{"compound": "rhombohedral PbCo₂(HPO₃)₃", "space_group": "R3m, No. 160", "method": "r2SCAN+U", "theoretical smallest valence-to-conduction band separation at the same k-point [eV]": 3.53, "theoretical electronic band gap Eg with SOC included [eV]": 3.50}